According to DFT (r2SCAN), the (111) facet of Rb₂TaCl₆ [Fm-3m] (slab thickness = 17.2 Å) has a mean distance to the nearest neighbour of 2.650 Å, a distance between the film's outermost nuclei of 14.43 Å and a shortest distance between two atoms of 2.401 Å.
At the DFT (r2SCAN) level, a neutral missing cobalt atom (VCo) in LaCoN₃ [C2/m] (30 atoms/cell) shows a net spin moment of the cell of 1 μB and a largest spin moment on one atom of 1.256 μB.
According to DFT (r2SCAN), Ba₅SrS₄O₂ [C2/m] has a hole mass (harmonic mean over directions) of 0.702 m_e.
At the DFT-PBEsol level, a neutral Ba vacancy (site 2 of 2) in Ba3Ti2PbO9 [P-3m1] (30-atom cell, from the pure elements) (remark: doubtful: the cell isn't fully relaxed) shows a formation energy of 9.0 eV.
At the hybrid DFT (HSE06) level, a neutral missing selenium atom (VSe) (5-fold site) in Ca₆YSe₈ [Fm-3m] (30-atom cell, chemical potentials of the pure elements) (remark: doubtful: it includes the strain energy of another functional's geometry) shows a formation energy of 0.0 eV.
At the DFT-PBEsol level, gallium on the germanium site (GaGe) in A15 Cr₃Ge (Ga doping level: 25%) shows a density of states within about 0.4 eV of the Fermi level of 0.731 states/eV per atom.
At the DFT (r2SCAN) level, KCN₆O₂ [P-1] shows a volume of 13 Å³/atom.
According to HSEsol, a (10-10) surface slab of Y₂RhGa₃ (around 14 Å in thickness, indices relative to the ordered structure's axes, outermost Ga exchanged for Pb) has a theoretical band gap of 0.0 eV.
At the PET-OMAD-S (machine-learned potential) level, CaPtPdGa2 [P4/nmm] shows a volume of 18 Å³/atom.
At the DFT-PBEsol level, the (111) facet of CdO [Pm-3n] (slab thickness = 7.2 Å) shows a theoretical band gap of 1.1 eV. When bulk CdO (Fm-3m) is measured, the optical gap is 2.5 eV (direct).
According to hybrid DFT (HSE06), the (110) facet of InTaO₃ [C2/m] (slab thickness = 12.5 Å) has an ionization energy of 5.9 eV.
At the MVS level, Be substituting for Si (site 2 of 2) in SiO2 [P212121] (6.25% Be) shows a net spin moment of the cell of 2.001 μB and a largest spin moment on one atom of 0.390 μB.
At the DFT (r2SCAN) level, LaRhIn2 [Cmcm] shows a density of states within about 0.2 eV of the Fermi level of 0.402 states/eV per atom.
At the MACE-MPA-0 (machine-learned potential) level, cadmium on the palladium site (CdPd) (next to 8 Pd and 4 Sn) in Pd₂AgSn [P4/mmm] (1/16 substitution) shows a substitution energy of 0.5 eV.
According to vdW-DF, inverse perovskite Ba₃PbO has a bulk modulus of 36 GPa.
At the DFT (r2SCAN) level, a (100) surface slab of IrO₂ (roughly 9 Å in thickness, outermost O sites occupied by Se) shows a work function of 5.1 eV.
According to DFT-PBEsol, PbN₃Br [P2₁/m] has a mean electron effective mass of 0.95 m_e.
According to rev-vdW-DF2, Nb3TeSe [Fmm2] has an energy of mixing from Nb3Te2 and Nb3Se2 in the I4/mmm structure of 4.364 meV/atom.
According to TM, a neutral missing fluorine atom (Va_F) in HfVF₆ [Fm-3m] (32-atom cell, chemical potentials of the pure elements) (remark: doubtful: it includes the strain energy of another functional's geometry) has a formation energy of 6.6 eV.
According to DFT-PBEsol, the (010) facet of Mg₆SSe₅ [C2/m] (slab thickness = 11.5 Å) has a theoretical smallest direct gap of 1.210 eV.
At the CHGNet 0.3.0 (machine-learned potential) level, NaLi₂MoO₃F₃ [R3] shows a bulk modulus of 39 GPa.
According to hybrid DFT (HSE06), the (010) facet of PtSeTe [P2₁/m] (slab thickness = 5.9 Å) has a density of states within about 0.2 eV of the Fermi level of 0.307 states/eV per atom.
According to DFT-PBEsol, the (10-11) surface of Ni3Cu2 [R-3m] (4.3 Å film) has a surface energy of 2.4 J/m2.
At the DFT-PBEsol level, a (110) surface slab of CaScAu₄ (roughly 10 Å in thickness, outermost Au sites occupied by Ag) shows a density of states within about 0.2 eV of the Fermi level of 0.620 states/eV per atom.